Simulation summary

Crystal, Space group, Case, Theory, Remark, Result
BaAuSn3, I4mm, "(100) surface, 5.0 Å film", r2SCAN+SOC, -, electronic density of states near the Fermi level (within about 0.2 eV) 0.648 states/eV per atom
TiTa6Nb2, P-3m1, -, r2SCAN, -, electronic density of states near the Fermi level (within about 0.2 eV) 1.354 states/eV per atom
CaGaAl2, Pnma, "(001) slab, slab thickness = 5.6 Å", r2SCAN+rVV10, doubtful, electronic density of states near the Fermi level (within about 0.2 eV) 0.428 states/eV per atom
CaYRh2, P4/mmm, "(110) surface, 9.5 Å film", LDA, -, electronic density of states near the Fermi level (within about 0.2 eV) 0.665 states/eV per atom
platinum, -, "(10-10) film, ~10 Å thick, outermost Pt replaced by Rh", mBEEF, -, electronic density of states near the Fermi level (within about 0.2 eV) 1.531 states/eV per atom
MnNi5, P-62m, "(10-10) surface, 14.8 Å film", r2SCAN, -, electronic density of states near the Fermi level (within about 0.2 eV) 0.825 states/eV per atom; spin polarization near EF -62.45 %; largest local spin magnetic moment μ_spin 3.636 Bohr magnetons
Hf4NbC5, I4/m, -, mBEEF, -, electronic density of states near the Fermi level (within about 0.2 eV) 0.184 states/eV per atom
CaMgLa2, P4mm, "(110) surface, 7.8 Å film", HSE06, doubtful, electronic density of states near the Fermi level (within about 0.2 eV) 1.128 states/eV per atom
HfPd4Al3, R-3m, "(11-20) slab, slab thickness = 11.0 Å", HSE06, -, electronic density of states near the Fermi level (within about 0.2 eV) 0.367 states/eV per atom
CrMn2Ni, Fm-3m, -, r2SCAN, "doubtful: the run may have ended in a false, metastable or unconverged electronic or spin state", electronic density of states near the Fermi level (within about 0.2 eV) 0.445 states/eV per atom; spin polarization near EF 75.34 %; largest local spin magnetic moment μ_spin 3.907 Bohr magnetons
V2GaC, R-3m, "(11-20) surface, 4.4 Å film", r2SCAN, -, electronic density of states near the Fermi level (within about 0.2 eV) 0.456 states/eV per atom
ScPtSn, P63mc, -, rev-vdW-DF2, -, electronic density of states near the Fermi level (within about 0.2 eV) 0.726 states/eV per atom